a-InGaZnO₄ at a low density of 5.53 g/cm³, O atom (bonded to 2 In, 1 Ga and 1 Zn at 1.84 to 2.45 Å), non-defective cell, melt-quench realization 5 by r2SCAN (remark: such values missed their lab check; a learned potential made the glass) => ¹⁷O quadrupolar coupling constant C_Q 3.48 MHz, electric field gradient asymmetry parameter 0.80